CsSnS₃, (110)-oriented slab, about 7 Å thick, with Se for the outermost S by DFT-r2SCAN => theoretical band gap 2.29 eV
Sr₂Zn₃O₅, (010)-oriented slab, about 8 Å thick (on the ordered crystal's own axes), with Mg for the outermost Zn by DFT-HSE06 => ionization potential 5.10 eV
Bi₄Te₄SO (P2/m) by rev-vdW-DF2 => volume 29.6 Å³ per atom
(010) BaSnO₃ surface (C2/c), 10.4 Å film by DFT-r2SCAN => surface energy 0.95 J/m²
Nb₅Te₄ (I4/m), Cd_Nb center (12-fold site), 1 in 15 by DFT-HSE06 => substitution energy 2.50 eV
Hg₃As₂Cl₂ (P1̄) by r2SCAN+D3(BJ) => lattice constant a 4.386 Å, lattice constant b 5.967 Å, lattice constant c 8.345 Å
Ca2YZn3 (P4/mmm), (110) surface, 10.1 Å film by DFT-HSE06 => theoretical band gap 0.00 eV
HfPt₂S₃Se₃ (Cm), 2D slab, 3 layers by rVV10 => hole mass (harmonic mean over directions) 0.251 m_e
(110) Hf₂Ru surface (P4/mmm), 9.1 Å film by HISS (remark: doubtful: it includes the strain energy of another functional's geometry) => surface energy 2.20 J/m²
Cr₄SnSe₈ (F4̄3m), neutral Sn_Se center (3-fold site), 26-atom cell by DFT-HSE06 => density of states within about 0.4 eV of the Fermi level 0.181 states/eV per atom, spin polarisation near the Fermi level -15.78 %, net spin moment of the cell 25.44 μB, largest spin moment on one atom 3.363 μB
GaAlSe₃ (Cmc2₁), 2D slab, 1 layer by HISS+SOC => theoretical smallest direct gap 3.334 eV
(112̄0) MgZnS₂ surface (P3m1), 3.9 Å film by DFT-HSE06 => theoretical band gap 4.46 eV